GdCo2B2C (I4/mmm): calculated and measured properties

Lattice constant c. Calculations give 10.18 Å with PBEsol. Experiment gives 10.491 Å (298 K).

Lattice constant a. Calculations give 3.523 Å with PBEsol. In the lab it is 3.549 Å (298 K).